{"formula": "non-crystalline In2O3", "case": "O atom (bonded to 4 In; 2.79 Å from the defect) at interstitial H (charge -1; as a hydroxyl; nearest metals In at 2.6 Å, In at 2.7 Å, In at 3.0 Å, In at 3.1 Å and In at 3.2 Å)", "xc": "LAK on r2SCAN geometries", "remark": "such values missed their lab check; a learned potential made the glass; it may ionize in a larger cell; metals trap two of the electrons, and in HSE06 such forms are almost never as stable as charge +1; includes a lasting rearrangement of the glass", "C_Q(¹⁷O) [MHz]": 1.79}